BiThNSe2 (P4/nmm) / r2SCAN+rVV10 / ⟨q_Bader⟩(Bi) 1.11 e / ⟨q_Bader⟩(Th) 2.42 e / ⟨q_Bader⟩(N) -1.70 e / ⟨q_Bader⟩(Se) -0.92 e
La6Mg22Al intermetallic (Fm-3m, cubic) / r2SCAN / ⟨q_Bader⟩(La) 0.88 e / ⟨q_Bader⟩(Mg) -0.07 e / ⟨q_Bader⟩(Al) -2.75 e
Sr2CuZn3Sn4 intermetallic (P-4m2, tetragonal) / r2SCAN / ⟨q_Bader⟩(Sr) 1.40 e / ⟨q_Bader⟩(Cu) -0.28 e / ⟨q_Bader⟩(Zn) -0.16 e / ⟨q_Bader⟩(Sn) -0.51 e
cordylite-(Ce) NaBaCe2(CO3)4F / r2SCAN+U / ⟨q_Bader⟩(Na) 0.90 e / ⟨q_Bader⟩(Ba) 1.70 e / ⟨q_Bader⟩(Ce) 2.30 e / ⟨q_Bader⟩(C) 2.36 e / ⟨q_Bader⟩(O) -1.32 e / ⟨q_Bader⟩(F) -0.81 e
TaPd6Ag intermetallic (P4/mmm, tetragonal) / r2SCAN / ⟨q_Bader⟩(Ta) 1.68 e / ⟨q_Bader⟩(Pd) -0.30 e / ⟨q_Bader⟩(Ag) 0.09 e
strontium lanthanum vanadium oxide (Sr3LaV3O12) (Cm, monoclinic) / r2SCAN / ⟨q_Bader⟩(Sr) 1.66 e / ⟨q_Bader⟩(La) 2.26 e / ⟨q_Bader⟩(V) 2.23 e / ⟨q_Bader⟩(O) -1.16 e
Nb2VSe4 (C2/m) / r2SCAN / ⟨q_Bader⟩(Nb) 1.31 e / ⟨q_Bader⟩(V) 1.28 e / ⟨q_Bader⟩(Se) -0.97 e
TiMnAs (Pnma) / r2SCAN / ⟨q_Bader⟩(Ti) 1.31 e / ⟨q_Bader⟩(Mn) 0.23 e / ⟨q_Bader⟩(As) -1.54 e
YRhGaAl4 intermetallic (P4/mmm, tetragonal) / r2SCAN / ⟨q_Bader⟩(Y) 1.38 e / ⟨q_Bader⟩(Rh) -4.54 e / ⟨q_Bader⟩(Ga) -1.10 e / ⟨q_Bader⟩(Al) 1.06 e
Y3Sb2As (P-3m1, trigonal) / r2SCAN+rVV10 / ⟨q_Bader⟩(Y) 1.76 e / ⟨q_Bader⟩(Sb) -1.71 e / ⟨q_Bader⟩(As) -1.86 e
C2H8Fe2N8O7S4 (P-1, triclinic) / r2SCAN+rVV10 / ⟨q_Bader⟩(Fe) 1.10 e / ⟨q_Bader⟩(C) 1.11 e / ⟨q_Bader⟩(O) -0.83 e / ⟨q_Bader⟩(N) -0.63 e / ⟨q_Bader⟩(H) 0.49 e / ⟨q_Bader⟩(S) 0.61 e
C6H10N4 (P21/c, monoclinic) / r2SCAN+rVV10 / ⟨q_Bader⟩(C) 0.24 e / ⟨q_Bader⟩(H) 0.34 e / ⟨q_Bader⟩(N) -1.21 e